Calculated properties

- STe7 (P3221), temperature: 300: r²SCAN+rVV10 lattice thermal conductivity in its best direction at 300 K by the Boltzmann equation in r2SCAN 1.56 W/(m K), mean lattice thermal conductivity with one isotope of each element at 300 K by the Boltzmann equation in r2SCAN 0.89 W/(m K), share of the heat-carrying phonons' scattering that is by four-phonon collisions at 300 K by the Boltzmann equation in r2SCAN 7.5 %, free path beyond which half of the heat is carried at 300 K by the Boltzmann equation in r2SCAN 27.9 nm
- O8Pd3Sn (C2/m), temperature: 300: r2SCAN meta-GGA lattice thermal conductivity in its best direction at 300 K by the Boltzmann equation in r2SCAN 77.26 W/(m K), mean lattice thermal conductivity with one isotope of each element at 300 K by the Boltzmann equation in r2SCAN 37.46 W/(m K), share of the heat-carrying phonons' scattering that is by four-phonon collisions at 300 K by the Boltzmann equation in r2SCAN 5.2 %, free path beyond which half of the heat is carried at 300 K by the Boltzmann equation in r2SCAN 116.8 nm, lattice thermal conductivity along a at 300 K by the Boltzmann equation in r2SCAN 6.38 W/(m K), lattice thermal conductivity along b at 300 K by the Boltzmann equation in r2SCAN 77.26 W/(m K)